First-principles data

CsMgTlF4 (cesium magnesium thallium fluoride) (I4mm, #107); HSE06 hybrid DFT; elastic stiffness c13 15.86 GPa; elastic stiffness c33 32.96 GPa; elastic stiffness c44 5.50 GPa; ν_VRH 0.313
SrSnO3 (strontium tin oxide) (Cmcm, #63), +1.6% uniaxial strain along [100]; r2SCAN meta-GGA (remark: without LO-TO splitting); highest optical phonon frequency at Γ 677 1/cm
Na2CoSnI6 (R3); r2SCAN meta-GGA (remark: doubtful); bulk modulus 19 GPa
CaMgSe2 (calcium magnesium selenide) (R3m, #160); GLLB-SC; electron effective mass m* 0.73 m₀
Ta-Zn-Pd compound Ta4ZnPd5 (Cmmm, #65); PET-OMat-S (machine-learned potential); formation enthalpy -0.27 eV atom⁻¹
Cd3Se2Te (P3m1, #156); HSE06 hybrid DFT; computed band-gap energy 0.98 eV
Cd3HgZn2S6 (cadmium mercury zinc sulfide) (P3m1, #156); r2SCAN+D3(BJ); computed band-gap energy 1.24 eV
ZrW3Ge2 (zirconium tungsten germanide) (I4mm, #107); DFT-LDA (remark: doubtful: it includes the strain energy of another functional's geometry); formation enthalpy -0.05 eV atom⁻¹
Ti4C3N (P4/mmm); DFT (PBEsol) (remark: without LO-TO splitting); highest optical phonon frequency at Γ 650 1/cm
ordered Sn0.5Ge0.2Si0.3 (R3m, #160); DFT (PBEsol); bulk modulus 53 GPa
Sn3S2Se4 (P3m1, #156), +1% uniaxial strain along [0001], other dimensions held; DD-RSH-CAM; computed band-gap energy 1.50 eV
Fe-Co compound Fe2Co (I4/mmm, #139), at 4 GPa; HSE06 hybrid DFT; magnetic moment per atom 2.60 μB per atom